First-principles data

When a neutral vacancy on the Pt sublattice (VPt) (4-fold site) in tetragonal intermetallic Ca2RhPt3Sn4 (space group P-4m2, no. 115) (relative to the pure elements, supercell of 30 atoms) is calculated with r²SCAN, the ΔEf is 1.3 eV. We ran HSE06 on a P-for-Te substitution (PTe) in tetragonal Sr2OTe (space group P4/nmm, no. 129) (sublattice concentration 1/8) (remark: doubtful: differences from other cells or methods may come from unequal k-meshes, smearings or other settings) and found that its largest local spin magnetic moment μ_spin is 0.310 μB. When a neutral Co vacancy in Ti2WCo (space group P4/mmm) (32-atom cell) is calculated with r²SCAN, the density of states within about 0.4 eV of the Fermi energy is 0.864 states/eV per atom, the spin polarization near the Fermi level is 5.76 % and the largest local spin magnetic moment μ_spin is 1.236 μB. When a neutral W vacancy (site 2 of 3) in W7Mo (space group R-3m) (32-atom cell, Mo-rich) is calculated with N12 (remark: doubtful: it includes the strain energy of another functional's geometry), the ΔEf is 3.6 eV. When monoclinic Pt3SSe3Te2 (space group Cm, no. 8) is calculated with r²SCAN+D3(BJ), the length of lattice vector a is 12.23 angstrom, the b-axis length is 3.811 angstrom and the c lattice constant is 8.459 angstrom. When a Bi-for-Ge substitution (BiGe) in thortveitite-type scandium pyrogermanate (sublattice concentration 1/6) is calculated with PBEsol, the energy of substitution is 4.0 eV. When Cl substituting for O in spinel GeCu2O4 (space group I41/amd) (1 in 16) is calculated with r²SCAN+rVV10 (remark: doubtful), the net spin magnetic moment per cell is 0.020 μB and the largest local spin magnetic moment μ_spin is 0.642 μB. We ran r²SCAN on a Be-for-Zn substitution (BeZn) in spinel zinc gallate (space group Fd-3m, no. 227) (sublattice concentration 1/4) and found that its length of lattice vector a is 8.239 angstrom, its doped-site bond distance d_avg, averaged over the 4 nearest neighbours is 1.781 angstrom and its relative change in volume per atom is -3.183 %. We ran PBEsol on a neutral In-on-Ga antisite in In3GaTeS3 (space group Pm) (32-atom cell) and found that its computed largest gap near EF is 0.572 eV and its computed highest occupied to lowest unoccupied eigenvalue gap is 0.572 eV. We ran rVV10 on N substituting for S (site 2 of 3) in NbW2S3Te3 (space group Cm) (1 in 9) and found that its energy of substitution is 1.4 eV. We ran PBEsol on orthorhombic intermetallic Li2CdLa3Pd3 (space group Amm2, no. 38) and found that its crystallographic density Dx is 7.195 g/cc, its mean nearest-neighbour distance is 2.853 angstrom, its length of lattice vector a is 4.174 angstrom, its b-axis length is 12.81 angstrom, its c lattice constant is 7.444 angstrom and its mean bond length at the Li site for 6-fold coordination is 2.848 angstrom. When orthorhombic intermetallic MnFe3Ni (space group Fmm2, no. 42) is calculated with PBEsol, the average volume per atom is 11 Å³/atom. We ran HSE06 on the (1 0 0) face of monoclinic Cd2Zn3SSe4 (space group C2, no. 5) (slab thickness = 18.2 Å) and found that its γ_surf is 0.7 J/m². When a neutral Sc-on-Y antisite (site 3 of 4) in YScN2 (space group Pmm2) (32-atom cell, from the pure elements) is calculated with PBEsol, the ΔEf is -0.4 eV. When orthorhombic intermetallic Li5Y3 (space group Amm2, no. 38) is calculated with HSE06 (remark: doubtful), the density of states within about 0.4 eV of the Fermi energy is 0.845 states/eV per atom, the arithmetic mean of the Voigt and Reuss shear moduli is 12.30 GPa, the VRH-averaged elastic modulus E is 31.59 GPa, the highest phonon frequency at q = 0 for the cell used in the calculation is 343.6 cm-1, the ν (Hill average) is 0.284 and the longitudinal sound velocity vl (polycrystalline) is 4.079 km s⁻¹. We ran MACE-MPA-0 (machine-learned potential) on trigonal lithium manganese titanium selenide Li2Mn2TiSe6 (space group P-31m, no. 162) and found that its elastic stiffness c44 is 18.13 GPa, its highest phonon frequency at q = 0 for the cell used in the calculation is 283.8 cm-1, its ν (Hill average) is 0.292, its longitudinal sound velocity vl (polycrystalline) is 3.784 km s⁻¹, its polycrystalline transverse sound velocity is 2.051 km s⁻¹ and its Debye temperature derived from elastic moduli is 250.9 K. We ran SG4 on AgNbSeS2 (space group Cmc21) and found that its density of states within about 0.4 eV of the Fermi energy is 0.140 states/eV per atom. When monoclinic barium lanthanum silver sulfide BaLaAgS3 (space group P2_1/m, no. 11) is calculated with r²SCAN, the formation energy per atom is -1.9 eV/atom. When HfZrPd2Ge2 (space group Pmn21) is calculated with PBEsol, the arithmetic mean of the Voigt and Reuss shear moduli is 85.48 GPa, the VRH-averaged elastic modulus E is 219.6 GPa, the highest phonon frequency at q = 0 for the cell used in the calculation is 256.6 cm-1, the energy relative to the composition-weighted average of ZrPdGe and HfPdGe in their Pnma forms is -0.139 meV atom⁻¹, the ν (Hill average) is 0.284 and the longitudinal sound velocity vl (polycrystalline) is 5.204 km s⁻¹. When Mn substituting for Pd (site 2 of 3) in Pd3Bi2S2 (space group C2/m) (1 in 12) is calculated with PET-OMat-S (machine-learned potential), the energy of substitution is 0.1 eV. When a S-for-Se substitution (SSe) in trigonal hafnium platinum selenide Hf6PtSe2 (space group P31m, no. 157) (sublattice concentration 1/12) is calculated with GAM, the density of states within about 0.4 eV of the Fermi energy is 0.612 states/eV per atom. When the (11-20) face of rhombohedral intermetallic Au3AgZn4 (space group R-3m, no. 166) (slab thickness = 11.0 Å) is calculated with optPBE-vdW (remark: doubtful: it includes the strain energy of another functional's geometry), the γ_surf is 0.8 J/m². In the lab, Hf3N4 (cubic Th3P4 type, I-43d) shows a bulk modulus of 250 GPa (approximate, preliminary, pressure derivative fixed at 4). When orthorhombic hafnium(IV) nitride (Hf3N4) (space group Pnma, no. 62) is calculated with PBEsol, the bulk modulus K is 221 GPa. When hexagonal barium gold germanide BaAuGe (space group P6_3/mmc, no. 194) is calculated with r²SCAN, the length of lattice vector a is 4.470 angstrom and the c lattice constant is 9.780 angstrom. When monoclinic intermetallic Mn2Fe (space group C2/m, no. 12) is calculated with r²SCAN (remark: doubtful: it includes the strain energy of another functional's geometry), the formation energy per atom is 0.5 eV/atom. We ran r²SCAN+rVV10 on a neutral W interstitial in MnWO4 (space group Cmcm) (36-atom cell) (remark: not the ground state) and found that its net spin magnetic moment per cell is 30 μB and its largest local spin magnetic moment μ_spin is 4.307 μB. We ran PET-OMat-S (machine-learned potential) on a neutral Si vacancy (site 13 of 14) in SnGeSi14 (space group Cm) (48-atom cell, from the pure elements) and found that its ΔEf is 3.2 eV. We ran r²SCAN on a Hf-for-Nb substitution (HfNb) (16-fold site) in rhombohedral intermetallic Be3Nb (space group R-3m, no. 166) (sublattice concentration 1/12) and found that its length of lattice vector a is 4.573 angstrom, its c lattice constant is 21.05 angstrom, its doped-site bond distance d_avg, averaged over the 16 nearest neighbours is 2.739 angstrom and its relative change in volume per atom is 0.736 %. When Ba2Cu2SO3 (space group Fmmm) is calculated with HSE12s, the average volume per atom is 17 Å³/atom. When the (0001) surface of Fe3Ni (space group R-3m) (4.0 Å film) is calculated with HSE06 (remark: doubtful: it includes the strain energy of another functional's geometry), the γ_surf is 2.2 J/m². When a neutral Tl self-interstitial (Tl_i) in rhombohedral lithium thallium bismuth chloride Li2TlBiCl6 (space group R-3, no. 148) (supercell size: 30 atoms) is calculated with r²SCAN, the net spin magnetic moment per cell is 1 μB and the largest local spin magnetic moment μ_spin is 0.381 μB. When orthorhombic lutetium zirconium titanium oxide Lu2ZrTiO7 (space group Imma, no. 74) is calculated with revTPSS, the average volume per atom is 12 Å³/atom.